Crystal	Symmetry	experiment	Theory	Result
NaBa2ReN4	P21/m	-	DFT (r2SCAN)	energy above hull 0.0 meV/atom; cohesive energy 4.91 eV/atom; density 6.13 g/cm³; formation energy with spin-orbit coupling -0.920 eV/atom
Y3Au4 intermetallic	R-3	-	DFT (r2SCAN)	resistivity times mean free path along worst axis 34.8 ×10⁻¹⁶ Ω m²
RbTlSbF5	Cmcm	-	DFT (r2SCAN)	formation energy -2.5 eV/atom
BiIrCl6 (bismuth iridium chloride)	C2	-	r²SCAN+rVV10	hole density of states mass 5.3 m_e; effective density of valence states at 300 K 3e+20 per cm³; distance to the next valence band 0.35 eV
URu2Si2 (uranium ruthenium silicide)	I4/mmm	ordered moment = 0.03 μB (for U, approximate saturation moment)	DFT (r2SCAN)	site moments (U) 2.26 μB; site moments (Ru) -0.12 μB
GeHgK2O4	I-4	-	DFT (r2SCAN)	mean electron effective mass 0.46 m_e
C14H8Br2	P2_1	-	r²SCAN+rVV10	mean Bader basin volume (C) 10.6 Å³; mean Bader basin volume (H) 6.5 Å³; mean Bader basin volume (Br) 34.1 Å³
Mg2Y Laves phase	-	-	DFT (r2SCAN)	elastic constant (C11) 85.1 GPa; elastic constant (C12) 28.7 GPa; elastic constant (C13) 20.5 GPa; elastic constant (C33) 93.8 GPa; elastic constant (C44) 22.8 GPa
Ge2La6NiS14	P3	-	r²SCAN shifted to the HSE06 gap	refractive index at long wavelengths 2.47; electronic permittivity 6.12; refractive index at 589 nm 2.61; birefringence at long wavelengths 0.021; birefringence at 589 nm 0.026; Abbe number 14
K4CoMo4O15 (potassium cobalt molybdenum oxide)	P-1	-	hybrid DFT (HSE06)	computed band gap 4.2 eV
La2CoRu intermetallic	P2_1/m	-	DFT (r2SCAN)	log moment slope with log volume 0.68; hydrostatic bulk modulus 42.9 GPa
C12H19NNiSi	P-1	-	r²SCAN+rVV10	mean Bader charge (N) -1.51 e; mean Bader charge (H) 0.03 e; mean Bader charge (Ni) 0.21 e; mean Bader charge (Si) 2.46 e; mean Bader charge (C) -0.14 e
Ta4CrMn intermetallic	P4/mmm	-	DFT (r2SCAN)	plasma frequency 5.53 eV; rms Fermi velocity 5.40 ×10⁵ m/s; resistivity times mean free path 9.21 ×10⁻¹⁶ Ω m²; lowest plasma frequency 4.13 eV; highest plasma frequency 6.11 eV; resistivity times mean free path along best axis 7.46 ×10⁻¹⁶ Ω m²
Ba4In3Sn intermetallic	Pmm2	-	DFT (r2SCAN)	resistivity times mean free path along worst axis 203 ×10⁻¹⁶ Ω m²; spin polarisation of current 18 %
InGaZrBr6 (indium gallium zirconium bromide)	P-31c	-	r²SCAN+rVV10	electrons per atom (filled shells, In 5s) 1.9; band centre from the valence band top (filled shells, In 5s) -2.58 eV; electrons per atom (filled shells, In 5p) 0.8; electrons per atom (filled shells, Ga 4s) 1.9; band centre from the valence band top (filled shells, Ga 4s) -3.20 eV; electrons per atom (filled shells, Ga 4p) 1.0
Fe4O3F5	Cmcm	-	r²SCAN+U	formation energy -2.2 eV/atom